Computed values

According to HSE06-D3(BJ)//r2SCAN+rVV10, the reaction O-H* + SiH2I2 → O-SiHI2* + H2 (first ligand exchange) on a-SiO2 surface with an areal OH density of 4.1 × 10¹⁴ cm⁻² (computational cell spanning 1.45 nm^2) (remark: not checked against measurements; one patch of a glass that a learned potential made) has a ΔE_ads of the pre-reaction complex (negative when bound) of -0.97 eV, an energy of the separated products relative to the separated reactants of -1.24 eV, a reaction energy at the best site found, after byproduct desorption and relative to the separated reactants of -1.47 eV, an energy of reaction with all products still adsorbed, relative to the isolated reactants of -1.35 eV and a ΔE for desorption of the volatile product of 0.10 eV.